* CoAl<sub>3</sub>O<sub>6</sub> in R3: HSE06 lattice thermal conductivity along a at 300 K by the Boltzmann equation in HSE06 35.65 W/(m K), lattice thermal conductivity along b at 300 K by the Boltzmann equation in HSE06 35.65 W/(m K), lattice thermal conductivity along c at 300 K by the Boltzmann equation in HSE06 38.12 W/(m K), free path beyond which half of the heat is carried at 300 K by the Boltzmann equation in HSE06 74.3 nm, mean lattice thermal conductivity with one isotope of each element at 300 K by the Boltzmann equation in HSE06 36.51 W/(m K), share of the heat-carrying phonons' scattering that is by four-phonon collisions at 300 K by the Boltzmann equation in HSE06 1.9 %